Computed values

free-standing (011) slab of polar orthorhombic (Pca21) HfO$_2$ with 8 cation layers, polar along c, F⁻ addition (positive face) paired with O-to-F exchange (negative face), 2 of each per cell, in-plane area 37 Å² | one-shot HSE06 on r2SCAN+rVV10 orbitals and geometries (remark: not checked against measurements) | ΔE$_{bulk}$ of the parent phase relative to the m-phase (P21/c): 71.9 meV per cation
free-standing (111) slab of polar orthorhombic (Pca21) ZrO$_2$ with 6 cation layers, uncapped clean surfaces, c-axis polar | r2SCAN on r2SCAN+rVV10 geometries (remark: not checked against measurements) | ΔE$_{bulk}$ of the parent phase relative to the m-phase (P21/c): 50.0 meV per cation | vacuum-level shift on going from the negatively to the positively polarised face: -1.84 eV
a free-standing (011) film of 3 cation layers cut from polar orthorhombic (Pca21) Hf0.5Zr0.5O2, polar axis c, Hf and Zr in alternate planes, bare, faces named by its polarization as cut | one-shot HSE06 on r2SCAN+rVV10 orbitals and geometries (remark: not checked against measurements) | ΔE$_{bulk}$ of the parent phase relative to the m-phase (P21/c): 66.1 meV per cation